DFT results

formula; symmetry; system; theory; remark; (2+/0) CTL above the VBM [eV]
alpha-quartz O2Si; P3221; Mg in an interstitial position; G0W0 from r2SCAN + r2SCAN relaxation energies; "a lower state may be missing; an unsure finite-size correction; the host's gap may be too narrow; the carriers probably lie mostly on the host's atoms; not converged with the cell's size; not checked against measurements"; 6.53